First-principles data

* Ba3Mn2NbO9 (C2/m, #12): r2SCAN+U ΔHf -2.82 eV atom⁻¹
* ScTiIr (Pnma, #62): DFT-r2SCAN modulus of rigidity (G) 38.2 GPa, Young's modulus 105 GPa, Poisson ratio 0.37, crystal density 8.69 g/cc, inverse volume compressibility 137 GPa, universal elastic anisotropy (AU) 0.12
* C6H18Cl2CoN18O4 (P1): r2SCAN+rVV10 magnetic moment on the cobalt atom 0.87 μ_B
* Co7(HPO4)4(PO4)2 (P-1, #2): r2SCAN+U modulus of rigidity (G) 50.9 GPa, Young's modulus 133 GPa, Poisson ratio 0.31, crystal density 3.88 g/cc, inverse volume compressibility 113 GPa, universal elastic anisotropy (AU) 0.23
* AmS2Cl2 (C2/m, #12): r2SCAN+rVV10 modulus of rigidity (G) 6.8 GPa, Young's modulus 17.9 GPa, Poisson ratio 0.32, crystal density 4.71 g/cc, inverse volume compressibility 15.5 GPa, universal elastic anisotropy (AU) 2.4
* Mg3Au2Zn2P4 (P-3m1, #164): DFT-r2SCAN ΔHf -0.37 eV atom⁻¹
* Gd3Cu4Sn4 (Immm, #71): DFT-r2SCAN absorptive part of the interband relative permittivity at 3 eV 16, absorptive part of the interband relative permittivity at 5 eV 9.0
* Bi17W3O34 (P1, #1): r2SCAN+U electron DOS effective mass 2.8 m_0, effective density of states in the conduction band at room temperature 1.2e+20 per cm³, CB1–CB2 separation within the CBM spin channel 0.12 eV, ΔE from CBM to opposite-spin CBM 0.01 eV, hole effective mass 37 m_0, density of states effective mass of holes 8.0 m_0
* CsHo2Ag3Te5 (Cmcm, #63): DFT-HSE06 (remark: 4f levels left out) computed E_gap 1.65 eV
* Au3Sn2Ge2 (C2/m, #12): DFT-r2SCAN lightness (L*) 88, a* (CIELAB colour) 0.00, CIE 1976 b* coordinate 1, chroma C* 1
* NaLiCr2N4 (I-4): DFT-r2SCAN volume 12.1 Å^3/atom
* LiBa2AlS4 (P21/m, #11): r2SCAN+rVV10 computed volume deformation potential of the minimum direct band gap 3.85 eV, inverse volume compressibility 47.7 GPa
* RbCH4 (Pnma, #62): r2SCAN+rVV10 solar absorptance of an opaque sample 34 %, luminous transmittance of a 10 nm thick film 97 %, energy width ΔE of the hyperbolic window 0.54 eV, interband ε2 averaged over 800–2500 nm 4.1
* MnNpO4(OH)2 (P-1, #2): DFT-r2SCAN distance between the nearest oxygen and hydrogen atoms 0.97 angstrom, distance between the nearest neptunium and oxygen atoms 1.84 angstrom, distance between the nearest manganese and oxygen atoms 1.89 angstrom
* RuRhAl2 (P4/mmm): DFT-r2SCAN orbital-resolved DOS at EF for Ru 4d (eV⁻¹ per Ru atom) 0.76, orbital-resolved DOS at EF for Rh 4d (eV⁻¹ per Rh atom) 0.31, orbital-resolved DOS at EF for Al 3p (eV⁻¹ per Al atom) 0.13
* Sr2Sc3Bi4 (P21/c, #14): r2SCAN+rVV10 orbital-resolved DOS at EF for Sr 4d (eV⁻¹ per Sr atom) 0.29, orbital-resolved DOS at EF for Sc 3d (eV⁻¹ per Sc atom) 1.00, orbital-resolved DOS at EF for Bi 6s (eV⁻¹ per Bi atom) 0.005, orbital-resolved DOS at EF for Bi 6p (eV⁻¹ per Bi atom) 0.050
* SrCaTi2Ge2O10 (P21, #4): DFT-r2SCAN computed E_gap 3.32 eV
* MgCu4Ga (F-43m, #216): DFT-r2SCAN copper 3d occupation number per atom 9.8, occupied Cu 3d band centre relative to EF -3.08 eV, gallium 4s occupation number per atom 1.5, occupied Ga 4s band centre relative to EF -6.26 eV, gallium 4p occupation number per atom 3.0, occupied Ga 4p band centre relative to EF -3.28 eV
* La5Sc4 (I4/mmm, #139): DFT-r2SCAN electric field gradient Vzz at Sc 0.13 ×10²¹ V/m², EFG asymmetry parameter η at the Sc site 0.26, Sc quadrupolar coupling constant CQ (absolute value) 0.669 MHz, highest zero-field quadrupole resonance frequency of the Sc nuclei 0.142 MHz
* AsP (R-3m, #166): r2SCAN+rVV10 modulus of rigidity (G) 27.4 GPa, Young's modulus 66.9 GPa, Poisson ratio 0.22, crystal density 4.31 g/cc, inverse volume compressibility 25.8 GPa, universal elastic anisotropy (AU) 6.1
* Y6BiAs2P3 (C2/m): DFT-r2SCAN real part of the dielectric function at 633 nm 7.8, dielectric loss factor ε″ at 633 nm wavelength 9.9
* Ir2TiGe (I4/mmm, #139): DFT-r2SCAN R at λ = 450 nm 54 %, R at λ = 550 nm 51 %, R at λ = 633 nm 51 %, R at λ = 650 nm 51 %
* K3LiPu2O6 (C2/m, #12): DFT-r2SCAN magnitude of the spin contribution to the plutonium magnetic moment in the presence of SOC 3.39 μ_B
* CeAlH6 (R-3m, #166): r2SCAN shifted to the HSE06 gap direct absorption onset at α = 1 μm⁻¹ 3.25 eV, direct absorption onset at α = 10 μm⁻¹ 5.34 eV, direct-transition absorption coefficient α(589 nm) 0.00 per μm